With DFT-r2SCAN, we obtain for Cu₂SiSe₃ (Cc, monoclinic) (+1.5% biaxial strain in the (100) plane) a median energy of the optical transitions of 3.663 eV, an energy relative to the unstrained cell of 3.999 meV/atom and a mean in-plane stress, positive in tension of 2.120 GPa.

With DFT-r2SCAN, we obtain for hexagonal LiO (-0.75% uniaxial strain along [1-100]) a median energy of the optical transitions of 10.49 eV, an energy relative to the unstrained cell of 0.428 meV/atom and a uniaxial stress, positive in tension of -1.312 GPa.

With DFT-PBEsol, we obtain for BiAsO₄ (I4₁/amd, tetragonal) (on the lattice of BiTaO4) a median energy of the optical transitions of 5.920 eV.

With DD-r²SCANH, we obtain for Bi₂O₂S (Pnnm, orthorhombic) a median energy of the optical transitions of 4.951 eV.

Calculations on AuNbS3 (P21/m) with r²SCAN+D3(BJ) yield a median energy of the optical transitions of 3.145 eV.

With DFT-PBEsol, we obtain for NaCuSe (Cmme, orthorhombic) (+2% biaxial strain in the (001) plane, other dimensions held) a median energy of the optical transitions of 4.550 eV, an energy relative to the unstrained cell of 3.556 meV/atom and a mean in-plane stress, positive in tension of 1.227 GPa.

With DFT-r2SCAN, we obtain for ilmenite-type ZnGeO₃ (-1.5% biaxial strain in the (11-20) plane) a median energy of the optical transitions of 10.88 eV, an energy relative to the unstrained cell of 5.232 meV/atom and a mean in-plane stress, positive in tension of -5.473 GPa.

Calculations on delafossite AgAlO₂ (R3̄m, rhombohedral) (-0.75% uniaxial strain along [11-20]) with HLE16 yield a median energy of the optical transitions of 6.619 eV.

Calculations on ZrSnSi₂O₈ (I4̄, tetragonal) (+3% biaxial strain in the (001) plane, other dimensions held) with DFT-r2SCAN yield a median energy of the optical transitions of 9.309 eV, an energy relative to the unstrained cell of 31.21 meV/atom and a mean in-plane stress, positive in tension of 16.41 GPa.

Calculations on InAlCl6 (C2) (+0.5% uniaxial strain along [100]) with EV93 yield a median energy of the optical transitions of 9.824 eV.

With SCAN+rVV10, we obtain for CuCNSe (P6₃mc, hexagonal) a median energy of the optical transitions of 5.417 eV.

Calculations on Sn₃PbO₈ (Pm, monoclinic) (+2% biaxial strain in the (001) plane) with revTPSS yield a median energy of the optical transitions of 5.442 eV, an energy relative to the unstrained cell of 5.132 meV/atom and a mean in-plane stress, positive in tension of 3.822 GPa.

With MS2, we obtain for Rb3SF (Pm-3m) a median energy of the optical transitions of 6.316 eV.

Calculations on InNbO₄ (P2/c, monoclinic) (+1.5% uniaxial strain along [010], other dimensions held) with G0W0+BSE yield a median energy of the optical transitions of 8.028 eV.

Calculations on scheelite-type SrZnF₄ (+1.5% biaxial strain in the (100) plane) with DFT-r2SCAN yield a median energy of the optical transitions of 14.21 eV, an energy relative to the unstrained cell of 1.023 meV/atom and a mean in-plane stress, positive in tension of 1.150 GPa.

Calculations on La₂PbI₂ (R3̄m, rhombohedral) (+1% biaxial strain in the (001) plane, other dimensions held) with DFT (LDA) yield a median energy of the optical transitions of 1.280 eV.

With rev-vdW-DF2, we obtain for Pb2HgO2Cl2 (C2/m) (+1.2% biaxial strain in the (010) plane) a median energy of the optical transitions of 5.852 eV, an energy relative to the unstrained cell of 0.679 meV/atom and a mean in-plane stress, positive in tension of 0.552 GPa.

Calculations on As₄PbS₈ (F4̄3m, cubic) (at 4.5 GPa) with LAK yield a median energy of the optical transitions of 3.744 eV.

With SOGGA, we obtain for Ba₂GeS₃ (C2/c, monoclinic) (on the lattice of Sr2GeS3) a median energy of the optical transitions of 4.527 eV.

Calculations on ordered PbS₀.₂₅Se₀.₅Te₀.₂₅ (Fmmm, orthorhombic) with DFT-r2SCAN yield a median energy of the optical transitions of 2.735 eV and an energy relative to the I-4m2 order of -7.513 meV/atom.

With DFT-r2SCAN, we obtain for Ca₂TeSe₂ (I4/mmm, tetragonal) (on the lattice of Ba2TeSe2) a median energy of the optical transitions of 3.900 eV.

Calculations on Ba₃SnO₄ (Amm2, orthorhombic) with Hartree-Fock yield a median energy of the optical transitions of 15.05 eV.

Calculations on CuAlSe2 (P63/mmc) with MN15-L yield a median energy of the optical transitions of 5.923 eV.

Calculations on MgIn₂S₄ (I422, tetragonal) (at 4 GPa) with DFT-PBEsol yield a median energy of the optical transitions of 4.654 eV.

With DFT-r2SCAN, we obtain for InGa₆P₄Sb₃ (Cm, monoclinic) (+0.5% uniaxial strain along [010]) a median energy of the optical transitions of 3.816 eV, an energy relative to the unstrained cell of 0.164 meV/atom and a uniaxial stress, positive in tension of 0.523 GPa.

With DFT-r2SCAN, we obtain for Rb₂LiRhF₆ (Fm3̄m, cubic) a median energy of the optical transitions of 13.27 eV.

Calculations on CaWO₄ (I4₁/a, tetragonal) (+6.75% shear strain between [110] and [001]) with EV93 yield a median energy of the optical transitions of 8.451 eV.

Calculations on scheelite-type ZrSiO₄ (at 16 GPa) with DFT-PBEsol yield a median energy of the optical transitions of 9.716 eV.

With DFT-r2SCAN, we obtain for FrK₂AgAu₂Bi₂ (C2/m, monoclinic) a median energy of the optical transitions of 2.783 eV.

Calculations on ordered Cd₀.₈Zn₀.₂S (I4̄m2, tetragonal) (-0.8% biaxial strain in the (001) plane) with DFT-r2SCAN yield a median energy of the optical transitions of 6.309 eV, an energy relative to the unstrained cell of 0.636 meV/atom and a mean in-plane stress, positive in tension of -0.438 GPa.

Calculations on Li₈WSe₃O₁₆ (P2, monoclinic) with DFT-r2SCAN yield a median energy of the optical transitions of 9.679 eV.

With DFT-r2SCAN, we obtain for ScKS₂O₈ (C2/m, monoclinic) a median energy of the optical transitions of 12.41 eV.